Formula; Symmetry; System; Functional; Remark; Calculated optical gap (first bright exciton, based on the G₀W₀ band gap) [eV]
ferroelectric orthorhombic hafnium oxide; -; -; the Bethe-Salpeter equation (on r²SCAN's bands, from G0W0's gap); -; 6.08
NdBiAl2O6; R3; gap: G0W0; the Bethe-Salpeter equation (on r²SCAN's bands, from G0W0's gap); 4f levels left out; 4.61
elpasolite HoNaCs2Cl6; -; -; the Bethe-Salpeter equation (on r²SCAN's bands, from G0W0's gap); 4f levels left out; 7.26
NdBrF2; No. 11; gap: G0W0; the Bethe-Salpeter equation (on r²SCAN's bands, from G0W0's gap); 4f levels left out; 6.92
NaC6O3N3H15Br; P31c; -; the Bethe-Salpeter equation (on r²SCAN's bands, from G0W0's gap); -; 6.58
ScNaCs2I6; No. 225; -; the Bethe-Salpeter equation (on r²SCAN's bands, from G0W0's gap); -; 3.91
ScLiRb2Cl6; No. 225; -; the Bethe-Salpeter equation (on r²SCAN's bands, from G0W0's gap); -; 5.91
rock-salt SrTe; Fm-3m; -; the Bethe-Salpeter equation (on r²SCAN's bands, from G0W0's gap); -; 3.91